At the PBEsol level, Al3PAs2 (P3m1) shows a hole mass (harmonic mean over directions) of 0.268 m_e, a shear modulus (Hill average) of 41.47 GPa, a Young's modulus (Hill average) of 105.4 GPa, an elastic constant C11 of 140.3 GPa and an elastic constant C12 of 49.50 GPa. According to TPSS, HfMoN (P3m1) has a formation energy of -0.8 eV per atom.